Simulation summary

crystal & theory & equilibrium interface separation d$_{eq}$ [Å] \\
\hline
Ag (111)/GeO$_2$ (110) (rutile type) & r2SCAN+rVV10 & 2.04 \\
Ir (111)/MnP-type PdSi (011) & r2SCAN+rVV10 & 1.74 \\